Calculated properties

At the classical Monte Carlo in a field (on HSE06's couplings and r2SCAN+U's moments) level, double perovskite NiMnSc₂O₆ (couplings: orders-hse06, transition: Curie, tesla: 5) shows a peak entropy change in 5 T of 24.1 J/(kg K) and a peak entropy change in 5 T per volume of 122 mJ/(cm³ K).
According to classical Monte Carlo in a field (on HSE06's couplings and r2SCAN+U's moments), SrLaMnRhO6 (R3) (couplings: orders-hse06, transition: Curie, tesla: 5) has a peak entropy change in 5 T of 3.5 J/(kg K) and a peak entropy change in 5 T per volume of 24 mJ/(cm³ K).
At the classical Monte Carlo in a field (on HSE06's couplings and r2SCAN+U's moments) level, gadolinium chromate(V) zircon (couplings: orders-hse06, transition: Curie, tesla: 5) shows a peak entropy change in 5 T of 40.0 J/(kg K) and a peak entropy change in 5 T per volume of 222 mJ/(cm³ K).